DFT results

At the PET-OMat-S+D3(BJ) (machine-learned potential) level, CdYCsTe2Se (Cmcm) shows a transverse speed of sound in a polycrystal of 1.648 km/s and an elastic Debye temperature of 167.8 K.
At the SevenNet-l3i5 (machine-learned potential) level, Ag2K4SbAs (Amm2) shows a transverse speed of sound in a polycrystal of 1.451 km/s and an elastic Debye temperature of 150.2 K.